First-principles data

- Mo$_{4}$O$_{11}$ [Cc]: r2SCAN+U electron band mass 1.90 m_e
- Zn7Ga12Al [R-3]: r2SCAN meta-GGA imaginary part of the dielectric constant due to interband transitions at 3 eV 9.1, imaginary part of the dielectric constant due to interband transitions at 5 eV 2.1
- Cs$_{3}$RbMn$_{2}$Br$_{9}$ [P$\bar{3}$m1]: r2SCAN+U+rVV10 V/N 35.8 Å3/atom
- CsAgCuCl$_{4}$ [P2$_{1}$/m]: r2SCAN+U+rVV10 3p orbital population per Cl atom (occupied states) 5.6, Cl 3p-band center vs. VBM (occupied states) -2.33 eV
- Mg$_{2}$Hf$_{3}$Ag$_{2}$ [Cmmm]: r2SCAN meta-GGA imaginary part of the dielectric constant due to interband transitions at 0.5 eV 80, imaginary part of the dielectric constant due to interband transitions at 0.75 eV 42, imaginary part of the dielectric constant due to interband transitions at 1 eV 38, imaginary part of the dielectric constant due to interband transitions at 1.25 eV 35, imaginary part of the dielectric constant due to interband transitions at 1.5 eV 34, imaginary part of the dielectric constant due to interband transitions at 2 eV 29
- Mg$_{3}$Ir$_{3}$Ga$_{2}$B [P$\bar{6}$2m]: r2SCAN meta-GGA wavelength of the reflectance dip 650 nm, reflectance at the dip 43 %
- BaPdBi [P$\bar{6}$m2]: r2SCAN+rVV10 V/N 31.1 Å3/atom
- K$_{2}$CoF$_{5}$ [Pmmm]: HSE06 hybrid DFT theoretical band gap 4.06 eV